PBE+D4 predicts that In$_4$B$_2$As$_3$P$_3$ (space group #1) (remark: doubtful: it includes the strain energy of another functional's geometry) has a mixing energy relative to In$_2$BAs$_3$ and In$_2$BP$_3$ in the Imm2 structure of -20.70 meV atom⁻¹. PBEsol predicts that In$_4$B$_2$AsP$_5$ (space group #8) has a mixing energy relative to In$_2$BAs$_3$ and In$_2$BP$_3$ in the Imm2 structure of -14.11 meV atom⁻¹.